Crystal  Space group  System  Method  Result
Zn4S3Te  P3m1  -  PET-OMat-S (machine-learned potential)  bulk modulus 58 GPa
platinum ditelluride (PtTe2)  -  phosphorus at the tellurium position in a sheet, 12.5% P  r2SCAN meta-GGA  height between the outermost atoms 2.829 Å; mean distance from the doped site to its 3 nearest neighbours 2.397 Å; change in area per atom -1.414 %
WMoTe4  Pm, #6  freestanding sheet, 1 layer  DFT (PBE)  work function 4.41 eV
ZrO2  -  (001) film, about 14 Å thick  HSE06@PBE  theoretical band gap 5.04 eV